| Compound | Case | Method | Remark | log10 of the first-order rate constant for reaction of the adsorbed species, in s⁻¹, at 400 °C |
|---|---|---|---|---|
| amorphous SiO2 with 4.1 OH per nm² | reaction WF6 → WF5* + F* at a full inhibitor layer of (dimethylamino)trimethylsilane (bound by SiMe3(NMe2) + H* → SiC3H9* + C2H7N; 2.8 per nm²), less one molecule per cell,, 1.45 nm² cell, gas at 10 Pa | transition-state theory on rev-vdW-DF2//r2SCAN+rVV10 | not checked against measurements; an unconfirmed saddle; one patch of a glass that a learned potential made; the slab has a lower form; with estimated vibrations | 5.4 |